With r2SCAN, we obtain for Ba<sub>2</sub>MgIn<sub>2</sub> (No. 12) a shear modulus of 14.1 GPa, a Young's modulus of 35.7 GPa, a Poisson ratio of 0.27, a density of 4.80 g/cm³, a hydrostatic bulk modulus of 25.4 GPa and a universal anisotropy index of 0.58.